Calculated properties

gaseous PH(NEt2)2 (name: bis(diethylamino)phosphine) was studied in ωB97X-D3(BJ), where its central atom–ligand distance d(P–H) equals 1.418 Å, its central atom–ligand distance d(P–N) equals 1.695 Å, its smallest angle between P–H and P–N bonds at the same P atom equals 95 deg, its largest H–P–N bond angle equals 96 deg and its N-P-N bond angle equals 113 deg.